| compound | system | theory | unit cell dimension a [Å] | cell parameter along the b axis [Å] | mean nearest-neighbor separation [Å] | vertical distance between the top and bottom atoms [Å] |
|---|---|---|---|---|---|---|
| PtAs2 | slab cut parallel to the (001) plane, about 11 Å thick | GGA-PBEsol | 3.613 | 10.91 | 2.489 | 9.615 |
| TiSi | slab cut parallel to the (010) plane, about 12 Å thick | GGA-PBEsol | 3.631 | 3.786 | 2.624 | 10.42 |